Calculated properties

According to r²SCANh, chalcopyrite magnesium germanium arsenide has a calculated band gap of 1.72 eV.
At the HSE06 hybrid DFT level, CaAs2O6 [P-31m] shows a calculated band gap of 5.67 eV.
At the HSE06 hybrid DFT level, Hf3GeN [Cmcm] shows a calculated band gap of 0.00 eV.
At the HSE06 hybrid DFT level, the zinc tantalum niobium oxide Zn32Ta15NbO72 [P3] shows a calculated band gap of 4.73 eV.
At the r2SCAN meta-GGA level, Tb4Zn5Ge6 [Cmc21] (remark: 4f levels left out) shows a calculated band gap of 0.00 eV.
According to r²SCANh, Cd8Ga8BiP7S8 [P1] has a calculated band gap of 1.86 eV.
At the r²SCAN+rVV10 level, CS2 [Cmce] shows a calculated band gap of 3.17 eV.
At the HSE06 hybrid DFT level, CdSnSbP [Cc] shows a calculated band gap of 0.58 eV.
At the HSE06 hybrid DFT level, Ge3TeS2 [P3m1] shows a calculated band gap of 0.79 eV.
According to HSE06 hybrid DFT, Te2SO7 [Pmn2_1] has a calculated band gap of 4.95 eV.
According to DD-r²SCANH with spin-orbit coupling, chalcopyrite MgSnAs2 has a calculated band gap of 1.41 eV.
According to r²SCANh, the indium aluminum nitride In31AlN32 [Pm-3m] has a calculated band gap of 1.14 eV.
According to r²SCANh, the zinc beryllium oxide Zn15BeO16 [Cm] has a calculated band gap of 2.36 eV.
At the HSE06 hybrid DFT level, the calcium zinc oxide Ca5ZnO6 [C2] shows a calculated band gap of 4.95 eV.
At the HSE06 hybrid DFT level, antifluorite magnesium germanide shows a calculated band gap of 0.52 eV. Measurements on Mg2Ge (Fm-3m) find a band gap of 0.55 eV (polycrystal, thermal gap, extrapolated to 0 K).
At the r2SCAN meta-GGA level, Hg2Cd2ZnTe5 [C2] shows a calculated band gap of 0.55 eV.
According to r²SCANh, the cesium gallium phosphide CsGaP [Immm] has a calculated band gap of 0.35 eV.
At the HSE06 hybrid DFT level, Sc2Te3 [Fddd] shows a calculated band gap of 0.60 eV.
At the HSE06 hybrid DFT level, the cerium bromide CeBr2 [P6_3/mmc] shows a calculated band gap of 1.10 eV.
According to HSE06 hybrid DFT, the barium manganese tin oxide Ba24MnSn7O40 [I-4] has a calculated band gap of 3.05 eV.
At the HSE06 hybrid DFT level, Na2CuP [Cmcm] shows a calculated band gap of 1.32 eV.
At the HSE06 hybrid DFT level, Ca2MnO4 [Cmce] shows a calculated band gap of 2.78 eV.
At the r2SCAN meta-GGA level, the terbium lead carbide Tb4Pb2C [I4/mmm] (remark: 4f levels left out) shows a calculated band gap of 0.00 eV.
According to r2SCAN meta-GGA, NiMn2N2 [I4/mmm] has a calculated band gap of 0.00 eV.